We ran N12 on PbZn4S5 (I4/mmm) and found that its mean atomic volume is 18 Å3/atom. When V6MnCo (Cmmm) (-0.75% biaxial strain in the (010) plane) is calculated with PET-OMat-S (machine-learned potential), the mean atomic volume is 12 Å3/atom. We ran r2SCAN+D3(BJ) on C10H10O4Te2 (P-1) and found that its mean atomic volume is 11 Å3/atom. We ran MACE-MPA-0 (machine-learned potential) on MnFeGe (P6_3/mmc) (under an applied pressure of 9 GPa) and found that its mean atomic volume is 12 Å3/atom.